* MgCdZnO3 (P21): vdW-DF-C09 average electron effective mass 0.20 m_e
* monoclinic Cd$_4$S$_2$SeTe (Pm, #6): PBEsol (remark: doubtful: the gap is so narrow that the bands may be inverted) average electron effective mass 0.06 m_e